Computed values

Within optB86b-vdW, monoclinic InGeS₃ in C2/m (remark: doubtful: it includes the strain energy of another functional's geometry) is found to have a formation energy of -0.48 eV/atom.

rhombohedral Sc₂MgSe₄ in R3̄m was studied in PET-OMat-S+D3(BJ) (machine-learned potential), where its formation energy equals -1.33 eV/atom.